Calculated properties

We ran r²SCAN+rVV10 on a gain peak (mostly the O-H stretch of weakly hydrogen-bonded OH bonded to Si) in the infrared difference spectrum (after less before, reacting groups only, field normal to the surface, 20 cm-1 line width) of the step O-SiMe3* + HfCl4 → O-HfCl3* + SiMe3Cl (earlier: SiMe3(NMe2) binds at O-H and loses NMe2 as HNMe2) on OH-terminated α-cristobalite SiO2(101) with 4.9 single Si-OH groups per nm² (slab model with a cell area of 1.6 nm²) (remark: such values missed their lab check in r2SCAN+rVV10; the product may have lower forms) and found that its harmonic wavenumber is 3774 cm-1.